PBE predicts that Eu₂CrTaO₆ (P2₁/c, monoclinic) has a net magnetization of 1.1 μB per atom.
r²SCAN predicts that TiCuAl (Amm2, orthorhombic) has a net magnetization of 0.4 μB per atom.
r²SCAN predicts that BaCaAu₂Ge₂ (P3̄m1, trigonal) has a calculated Eg of 0.0 eV.
r2SCAN+U+rVV10 gives NaMnO2 (Cmc21) a ρ of 4.25 g/cm3 and a formation energy with respect to competing phases of 36 meV per atom. When NaMnO2 (β, Pmmn) is measured, the density is 4.2 g/cm³.